Simulation summary

DFT (r2SCAN) run on Y2Ru3IrGe4 (P-4m2) finished: density of states at the Fermi level with spin-orbit coupling = 0.41 per eV per atom